crystal & space group & system & method & theoretical smallest direct gap [eV] \\
\hline
BiSb$_{3}$Se$_{4}$Te$_{2}$ & Cm & ultrathin sheet, 3 layers & r2SCAN+rVV10 & 0.770 \\